Calculated properties

compound	space group	system	functional	Ni–O interatomic distance (most energetically favourable geometry identified) [Å]
Ru	P63/mmc	Ni-O pair (Ni on Ru's site and interstitial O), 96-site supercell	r²SCAN	1.75